Computed values

rev-vdW-DF2 predicts that (CH₃)₃CNH₂/Ru(0001) with 1.9 EtCp nm⁻² preadsorbed (1.59 nm² cell) has a shortest bond from adsorbate N to surface Ru of 2.26 Å, a longest C-C bond length within the adsorbate of 1.54 Å and a C-N bond length within the adsorbate of 1.50 Å.